{"formula": "ZrHfO4", "sg": "P-4m2", "case": "under +1.2% shear between [001] and [110]", "xc": "AM05", "energy difference ΔE with respect to the unstrained lattice [meV atom⁻¹]": 0.165, "shear stress [GPa]": 0.343}